hydroxylated m-HfO₂(-111) surface with terminal OH, bridging OH and H₂O coverages of 2.3, 2.3 and 2.3 nm⁻², F atom (no bond to the surface; accepting an H bond from O) of reacted NF3 (split into FNO (with O from the slab, with no bond to the surface) and 2 × F (on Hf)), coverage 0.76 per nm² / r²SCAN ΔSCF on r²SCAN+rVV10 geometries (remark: its lab check passed, but had no case like this; other products may be lower; less sure, as electrons probably drifted into a level that the hole pulls down; a charge-transfer final state, so the main line may lie higher) / EB(F 1s) (adsorbate-free surface E_vac = 0, calibrated to one experimental line): 688.59 eV
bare, unpassivated (-111) surface of the monoclinic polymorph of ZrO₂, F atom (bonded to H, and to Zr of the surface; donating an H bond to O) of intact adsorbed HF, coverage 0.75 per nm² / r²SCAN ΔSCF on r²SCAN+rVV10 geometries (remark: its lab check passed, but had no case like this; at best metastable, as a reacted form is lower) / EB(F 1s) (adsorbate-free surface E_vac = 0, calibrated to one experimental line): 691.00 eV
clean h-La₂O₃(0001) surface, F atom (bonded to 2 La of the surface) of reacted F2 (split into 2 × F (on La)), coverage 0.83 per nm² / r²SCAN ΔSCF on r²SCAN+rVV10 geometries (remark: its lab check passed, but had no case like this; other products may be lower; a little less sure, as it converged slowly) / EB(F 1s) (adsorbate-free surface E_vac = 0, calibrated to one experimental line): 688.26 eV
β-Si₃N₄ (0001) surface without adsorbates, F atom (bonded to C, and to Si of the surface) of intact adsorbed hexafluorobutadiene, coverage 0.67 per nm² / HSE06 ΔSCF on r²SCAN+rVV10 geometries (remark: its lab check passed, but had no case like this; the surface is metastable, as it has a lower form; at best metastable, as a reacted form is lower; less sure, as electrons probably drifted into a level that the hole pulls down) / EB(F 1s) (adsorbate-free surface E_vac = 0, calibrated to one experimental line): 695.44 eV
hydroxylated anatase TiO2(001), with 4.7 terminal OH per nm², F atom (bonded to Mo; F-Mo 1.83 Å; one of 2 alike) of intact adsorbed MoF6, coverage 0.78 per nm² / PBEsol ΔSCF on r²SCAN+rVV10 geometries (remark: its lab check passed, but had no case like this; the real surface's full reconstruction is left out; at best metastable, as a reacted form is lower) / EB(F 1s) (adsorbate-free surface E_vac = 0, calibrated to one experimental line): 690.93 eV
hydroxylated (111) surface of MgO with a bridging OH coverage of 13.1 nm⁻², F atom (bonded to 3 Mg of the surface) of reacted WF6 (split into F5OW (with O from the slab, with no bond to the surface) and F (on Mg)), coverage 1.09 per nm² / HSE06 ΔSCF on r²SCAN+rVV10 geometries (remark: its lab check passed, but had no case like this; other products may be lower) / EB(F 1s) (adsorbate-free surface E_vac = 0, calibrated to one experimental line): 687.38 eV
Si(100)-(2×1), with one OH and one H on each dimer, and every OH on the same side of the row, F atom (in a molecule with no bond to the surface; bonded to C; one of 3 alike) of intact adsorbed CF3COOH, coverage 0.85 per nm² / r²SCAN ΔSCF on r²SCAN+rVV10 geometries (remark: the surface is metastable, as it has a lower form; at best metastable, as a reacted form is lower) / EB(F 1s) (adsorbate-free surface E_vac = 0, calibrated to one experimental line): 693.15 eV